| formula | space group | case | method | remark | result |
|---|---|---|---|---|---|
| a-InGaZnO₄ (cooling rate 270 K/ps) | - | Zn atom (bonded to 4 O; 3.73 Å from the defect) at an O vacancy holding one H (charge +1; as H on metal; the missing O was bonded to 2 In and 2 Ga; nearest metals Ga at 1.9 Å, In at 2.2 Å, Ga at 2.6 Å, In at 2.8 Å and In at 3.5 Å) | DFT-r2SCAN | not checked against measurements; a learned potential made the glass; without the cell's charged background, about 0.2 eV higher per unit of positive charge; with the core hole its sign may differ | Zn 1s BE shift (initial state only) vs. mean Zn BE of the defect-free film 0.12 eV; initial-state zinc 1s core-electron binding energy minus that of the same atom without the defect -0.02 eV |
| pair of neutral Li and V atoms in vacuum | - | lowest electronic state obtained, classical binary collision, repulsive part of the potential only, energy in the centre-of-mass frame | scalar-relativistic ωB97M-V | not checked against measurements | momentum-transfer cross section at 100 eV 1.54 Å²; momentum-transfer cross section at 300 eV 0.741 Å²; momentum-transfer cross section at 1000 eV 0.295 Å²; momentum-transfer cross section at 3000 eV 0.106 Å² |
| the gas-phase reaction AuMe3(NCMe) → AuMe3 + MeCN | - | NCMe: acetonitrile | a collision-limit estimate on PBE0-D3(BJ) | not checked against measurements | log10(k∞,max/s⁻¹) at 200 °C 7.8; log10(k∞,max/s⁻¹) at 300 °C 9.4; log10(k∞,max/s⁻¹) at 400 °C 10.5 |
| AlCl₃ bound to hydroxylated monoclinic HfO₂(001), areal density of bridging OH 7.6/nm² | - | not dissociated, surface concentration 0.95E14 cm-2 | r2SCAN+rVV10 | at best metastable, as a reacted form is lower in r2SCAN+rVV10 | surface deformation energy 0.85 eV; adsorbate preparation energy 0.79 eV; interaction energy (E_int) of the distorted fragments, adsorbate and surface -4.46 eV; non-local dispersion part of the adsorption energy -0.41 eV; change in zero-point energy upon adsorption 0.04 eV; highest harmonic wavenumber of the adsorbate 764 1/cm |
| reaction Ru(C6H6)(chd)* → Ru(cyclo[CCHCHCHCHCH])(chd)* + H* on Ru(0001) precovered with 2.5 CN per nm² | - | 1.59 nm² cell, chd: 1,3-cyclohexadiene | optB88-vdW//rev-vdW-DF2 | the same calculation in rev-vdW-DF2 missed its lab check on clean surfaces' barriers | barrier height from the adsorbed reactant to the transition state 0.76 eV; activation energy of the reverse reaction from the separately adsorbed products 3.49 eV |
| Cl loss from adsorbed Mo(NH₂)Cl₅ to give Mo(NH₂)Cl₄* and Cl* on β-Mo₂N(001) with Mo/N termination | - | - | RPBE//rev-vdW-DF2 | this method puts whole depositions too far uphill | reaction energy for separately adsorbed reactants and products -2.66 eV |
| quartz (SiO₂) | #154 | nearest-neighbor N_{O}–Fᵢ pair, charge -1, C1 symmetry, atom: the defect's N, with 2 Si as neighbours | DFT-r2SCAN | - | largest principal self-force constant with all other atoms frozen 43.9 eV/Å²; on-site force constant along the intermediate principal axis (all other atoms fixed) 13.4 eV/Å²; minimum principal value of the onsite force-constant tensor Φ_ii (all other atoms clamped) 7.03 eV/Å² |
| C_Si defect 0.4 Å beneath the Sc-terminated (010) surface of ScSi | - | axes c < a < b | r2SCAN+rVV10 on rescaled rev-vdW-DF2 geometries | the same calculation in rev-vdW-DF2 missed its lab check on pure metals | E_sub (C from CH₄(g) − 2 H₂(g), Si to Si(s)) 3.50 eV |
| tetragonal P42/nmc Hf₀.₅Zr₀.₅O₂ with In substituting 18.8% of the cation sites and charge-compensating vacancies on 4.69% of the O sites | - | zero pressure, one Hf₁₃Zr₁₃In₆O₆₁ SQS | DFT (LDA) | the same calculation in r2SCAN+rVV10 missed its lab check; the polar phase is strongly distorted; a more distorted form of the stress-free polar phase is lower; the tetragonal cell is distorted, and is tetragonal only on average; nearer to cubic than to tetragonal | energy relative to the polar orthorhombic Pca2_1 phase -52.8 meV per formula unit |
| CuAu-ordered Ga₀.₅Al₀.₅As | - | Pt_{Al} center, chemically ordered alloy, growth conditions giving the lowest formation energy, Δμ(Pt) = -1.24 eV, Δμ(Al) = -0.98 eV with respect to elemental Pt and Al | r2SCAN with HSE06 band edges | not checked against measurements | midgap formation energy 2.71 eV |
| aluminum impurity at the Σ5 (210)[001] symmetric tilt boundary in fcc copper | - | replacing Cu, 7.0 solute atoms per nm² | DFT-r2SCAN | - | nearest-neighbour Al–Cu spacing (minimum) 2.64 Å; Bader charge of the Al solute 1.40 e; expansion normal to the boundary relative to the clean boundary 0.23 Å |
| zinc blende GaAs | #216 | diffusion of interstitial oxygen, path: the lowest for long-range travel, charge 0 | DFT-r2SCAN | - | migration barrier E_m 1.62 eV |